Crystal	System	Functional	Remark	ΔE$_{B}$(Al 2p3/2) relative to the substrate line [eV]
clean AlN(10$\bar{1}$0) surface	surface Al atom (bonded to 3 N, and to N of the adsorbate; 0.1 Å above the adsorbate-free surface's top heavy atom; one of 3 alike) beside reacted ZrCp(NMe2)3 (split into C9H17N2Zr (on Al and N) and C2H6N (on Al)), coverage 0.59 per nm²	HSE06 ΔSCF on r²SCAN+rVV10 geometries	its lab check passed, but had no case like this; other products may be lower	0.02